r2SCAN+rVV10 run on wurtzite-phase Ga0.67Sc0.33N (0001) layer between two grounded Hf-terminated HfN (111) contacts, 8 cation planes thick, ordered alloy with zigzag chains of the rarer cation, rock-salt HfN strained to fit the film, single domain, planes counted from the interface that the polarization points away from (remark: not checked against measurements; an interface reacted) finished: out-of-plane polar cation–anion displacement in cation layer 7 = 0.61 angstrom, out-of-plane polar cation–anion displacement in cation layer 8 = -1.99 angstrom
r2SCAN+rVV10 run on short-circuited capacitor of tetragonal P4mm KNbO3(001) with Rh-terminated RhAl(001) electrodes, 16 cation planes thick, ending in NbO2 below and KO above, CsCl-type RhAl strained to fit the film, abrupt single-domain model, polarized toward the top interface, planes counted from the interface that the polarization points away from (remark: not checked against measurements; the electrode is strained by up to 5.6%) finished: out-of-plane polar cation–anion displacement in cation layer 7 = 0.15 angstrom, out-of-plane polar cation–anion displacement in cation layer 8 = 0.10 angstrom, out-of-plane polar cation–anion displacement in cation layer 9 = 0.15 angstrom, out-of-plane polar cation–anion displacement in cation layer 10 = 0.10 angstrom, out-of-plane polar cation–anion displacement in cation layer 11 = 0.15 angstrom, out-of-plane polar cation–anion displacement in cation layer 12 = 0.10 angstrom